DFT results

MoS₇SeTi₃ (space group P3m1, no. 156), +3.6% [112̄0] uniaxial strain; PBE+D3(BJ); mean transverse strain -0.944 %
GeO₆SnZn₂ (space group C2/m, no. 12), +2% [001] uniaxial strain; r2SCAN meta-GGA; calculated smallest direct gap 2.103 eV
Ge3Sn (space group P3m1); MACE-MPA-0 (machine-learned potential); energy of formation 0.04 eV/atom
NbSi₆Ti₂ (space group C222, no. 21), -0.75% [010] uniaxial strain; GGA-PBE; longest distance from Si to its first shell of neighbours 3.309 Å; mean transverse strain 0.090 %
Sn2Ge2SSe3 (space group R-3m), +1.6% biaxial strain in the (0001) plane; PET-MAD-S 1.6 (machine-learned potential); volume 24.5 Å³/atom
hexagonal La₂O₃ (space group P3̄m1, no. 164), +2% [0001] uniaxial strain; GGA-PBE; mean transverse strain -0.478 %
AuIn₃ (space group C2/m, no. 12), biaxially strained by -0.75% in the (001) plane; PW91 (remark: doubtful); mean Fermi velocity 9.542 10⁵ m/s; energy relative to the unstrained cell 0.307 meV/atom
AgCoCu₄Sn₂ (space group R3m, no. 160); PET-OMat-S (machine-learned potential) (remark: without LO-TO splitting); top optical phonon 196 cm-1
O₁₀Ta₃V (space group Pm, no. 6), cell parameters taken from Ta₃NbO₁₀; GGA-PBEsol; hole mass (harmonic mean over directions) 2.972 m_e
Cd₃SeTe₂ (space group P3m1, no. 156); PET-OMAD-S (machine-learned potential); shear modulus (Hill average) 14.16 GPa; Young's modulus (Hill average) 38.32 GPa; elastic constant C11 66.67 GPa; elastic constant C12 33.69 GPa; elastic constant C13 30.04 GPa; elastic constant C33 70.56 GPa
S₂Zr, two-dimensional crystal, +1.5% uniaxial strain along the shortest lattice vector; DFT-LDA; electron affinity 5.51 eV
C₃Si₅ (space group P4̄3m, no. 215), biaxially strained by -3% in the (001) plane; non-SCC DFTB (tight binding); lowest optical phonon at the zone centre (negative if imaginary) -347.5 cm⁻¹
BrRb (space group Fm3̄m, no. 225), cell parameters taken from RbI; DFT-LDA; mean electron mass 0.36 m_e
t-O₂Zr, under 1.5 GPa; GW (G0W0@LDA) (remark: doubtful: the result may have an error that comes from the set-up or the analysis); calculated band gap 5.71 eV; vs measured: O2Zr (tetragonal, P42/nmc) at ambient pressure: band gap 5.8 eV
AlCeSn (space group I4₁md, no. 109), biaxially strained by -2.4% in the (001) plane; r2SCAN meta-GGA (remark: doubtful: the cells may be in different spin or electronic states, so their differences needn't come from the stated change); net moment 0.35 μB/atom
Co₆O₁₃Sr₄ (space group Fmm2, no. 42); PBE+U; energy of formation -1.93 eV/atom